r2SCAN predicts that Sc2Nb3Ge3 [No. 38] has a magnetic moment of 0.00 μB per atom. r2SCAN gives Sc39N34 [No. 164] a density of 4.12 g/cm³, an energy above competing phases of 17 meV/atom, a cohesive energy of 6.41 eV/atom and a states at Fermi level of 0.16 per eV per atom. r²SCAN+rVV10 predicts that Ba2TaS4 [No. 139] has a bulk modulus of 71 GPa. HSE06 gives high-temperature tetragonal niobyl phosphate a theoretical band gap of 4.99 eV. HSE06 predicts that Mg2GaSbN4 [No. 7] has a theoretical band gap of 2.89 eV. RPBE gives ordered Ga0.2Al0.8Sb [No. 44] an adsorption energy of C by RPBE of 3.78 eV. r²SCAN0 gives Sr24Hf5MoO36 [P-3] a theoretical band gap of 3.08 eV. r²SCAN+rVV10 predicts that Ti3CrCo2 [No. 65] has a density of 6.47 g/cm³, an energy above competing phases of 50 meV/atom, a cohesive energy of 4.97 eV/atom and a states at Fermi level of 0.76 per eV per atom. r2SCAN gives La2ZrO5 [C2/c] a volume of 15.3 Å³ per atom. r2SCAN predicts that ScFe48Sn15 [No. 42] has a volume of 14.2 Å³ per atom. an optimally tuned hybrid (PBE-based) gives Ag2CdSiS4 [No. 121] a tuned share of exact exchange at short range of 28.5 % and a spread of the Wannier function that it's tuned on of 2.09 Å². B3LYP gives La7Ag8ScO16 [No. 166] a formation energy of -2.45 eV per atom. HSE06 gives ScZn8In7P8S8 [No. 1] a theoretical band gap of 1.90 eV. r2SCAN gives interstitial P in V3C2 [No. 63] a change of the cell's net moment with one P atom added of 0.00 μB. r2SCAN gives TmNiGe3 [No. 65] (remark: 4f levels left out) a theoretical band gap of 0.00 eV. r2SCAN predicts that Ni3RhGe8 [No. 221] has a density of 7.59 g/cm³, an energy above competing phases of 67 meV/atom, a cohesive energy of 4.35 eV/atom and a states at Fermi level of 0.36 per eV per atom. r2SCAN gives the (10-2) surface of SrSb2 [P21/m] (remark: on (10−2), O next to Sr, H to Sb and Sr) a barrier to splitting adsorbed H2O in r2SCAN of 0.51 eV and a transition-state energy for splitting H2O in r2SCAN of -0.48 eV. r2SCAN gives ScCrC2 [No. 62] (remark: the magnetic order is undecided) a magnetic moment of 0.07 μB per atom. r²SCAN+U ΔSCF, scaled to measurement predicts that Sr2P2Se6 [No. 14] has an estimated energy of Ce³⁺'s lowest 4f-5d absorption of 2.96 eV. r²SCAN+U+rVV10 predicts that MnSn2I6 [No. 162] has a theoretical least direct gap of 2.30 eV and a theoretical band gap with spin-orbit coupling of 2.19 eV. r²SCAN+rVV10 gives MgB2C2 [No. 64] a formation energy of -0.23 eV per atom. r2SCAN gives EuGaSi [No. 187] a formation energy of -0.64 eV per atom. BEEF-vdW, on RPBE's structures predicts that the (131) surface of C54 TiGe2 [Fddd] has an adsorption energy of O by BEEF-vdW of -1.26 eV. HSE06+D3 predicts that Bi2Se2S [No. 62] has a theoretical band gap of 1.39 eV. r2SCAN gives the (210) surface of CeIrGe [No. 62] a work function of 3.23 eV. r²SCAN+rVV10 predicts that Sc5GaTe4 [I4/m] has a formation energy of -1.21 eV per atom. a fit to the RPA's screening (on r²SCAN's bands) predicts that Ba3SnO5 [No. 140] has an inverse range of the screening of 1.35 Å⁻¹. BEEF-vdW predicts that LaAu2In4 [No. 62] has a magnetic moment of 0.00 μB per atom. r2SCAN gives Ni2Te3O8 [C2/c] a formation energy of -1.13 eV per atom. r²SCAN+rVV10 gives a neutral S vacancy in BiSbS3 [No. 62] (S-rich) a formation energy of 1.78 eV. r2SCAN predicts that SrCu9Ge4 [No. 140] has a mean energy of a set of vacancies of 0.41 eV. evGW0 from r²SCAN predicts that NaLiS [P4/nmm] has a least direct gap by evGW0 of 5.61 eV.